Calculated properties

With r²SCAN-D4/SMD//B3LYP-D4, we obtain for the H2C2O4-mediated scission of the Ge–O bond of the GeO2 cluster model Ge(OH)3-OGe(OH)3 in water (3 further explicit waters, etchant at 1 mol/L, associative path) (remark: this method missed its lab check; the change with temperature is unreliable) a log10 of the per-bond transition state theory rate in s⁻¹ at 80 °C in 1 M etchant of 4.5.

Calculations on Sc–O bond cleavage in Sc(OH)F(H2O)-OSc(OH)2(H2O) (a cluster model of Sc2O3) by HF in aqueous solution (3 further explicit waters, etchant at 1 mol/L, a path on which the metal first binds the new group) with r²SCAN-D4/SMD//B3LYP-D4 (remark: this method missed its lab check; the change with temperature is unreliable; the metal has fewer neighbors than in many solids, so may react far more easily than its film; the metal may hold too few waters; ωB97M-V's barriers on metals are below measured ones; forms with a further bridge, which can be much lower, were left out) yield a log10 of the per-bond transition state theory rate in s⁻¹ at 80 °C in 1 M etchant of 6.5.

With DLPNO-CCSD(T)/CBS//B3LYP-D4 plus ωB97M-V/SMD solvation, we obtain for the aqueous cleavage of the Si-C bond of Si(CH3)(OH)2-CH3 (a cluster model of a low-k organosilicate) by HF (3 further explicit waters, etchant at 1 mol/L, dissociative path) (remark: this method missed its lab check; the change with temperature is unreliable) a log10 of the per-bond transition state theory rate in s⁻¹ at 80 °C in 1 M etchant of -15.1.

Calculations on the aqueous cleavage of the Si-Si bond of SiH3-SiH3 (a cluster model of silicon) by OH⁻ (2 further explicit waters, etchant at 1 mol/L, associative path) with LC-ωPBE-D3(BJ)/SMD//B3LYP-D4 (remark: this method missed its lab check; the change with temperature is unreliable) yield a log10 of the per-bond transition state theory rate in s⁻¹ at 80 °C in 1 M etchant of 5.4.

With LC-ωPBE-D3(BJ)/SMD//B3LYP-D4, we obtain for the cleavage of the Ge-H bond in GeH(GeH3)2-H (Ge cluster model) by aqueous NH2O⁻ (3 further explicit waters, etchant at 1 mol/L, associative path) (remark: this method missed its lab check; the change with temperature is unreliable; ωB97M-V's barriers for Ge and SiGe are far above those from measured etch rates) a log10 of the per-bond transition state theory rate in s⁻¹ at 80 °C in 1 M etchant of -7.1.

Calculations on Si-O bond breaking in Si(OH)3-OSi(CH3)3 by water attack in aqueous solution, as a cluster model of a silylated oxide or low-k film (3 further explicit waters, in pure water, associative path) with r²SCAN-D4/SMD//B3LYP-D4 (remark: this method missed its lab check; the change with temperature is unreliable) yield a log10(k_Eyring/s⁻¹) per bond at 80 °C in pure water of -1.4 and a log10(k_Eyring/s⁻¹) per bond at 160 °C in pure water of -0.7.

Calculations on the wet-etch step in which OH⁻ breaks the Si-O bond of Si(OH)2F-OH in water (3 further explicit waters, etchant at 1 mol/L, associative path) with LC-ωPBE-D3(BJ)/SMD//B3LYP-D4 (remark: this method missed its lab check; the change with temperature is unreliable) yield a log10 of the per-bond transition state theory rate in s⁻¹ at 80 °C in 1 M etchant of 5.1.

With r²SCAN-D4/SMD//B3LYP-D4, we obtain for the aqueous oxidation of the Si-Ge bond of SiH(GeH3)(OH)-GeH3 (a cluster model of SiGe) by H2O2 with HF (3 further explicit waters, etchant at 1 mol/L, its parts already together, multistep oxidation) (remark: this method missed its lab check; the change with temperature is unreliable; ωB97M-V's barriers for Ge and SiGe are far above those from measured etch rates) a common logarithm of the transition-state theory (TST) rate per bond per second with 1 molar pre-associated etchant at 80 °C of 2.7.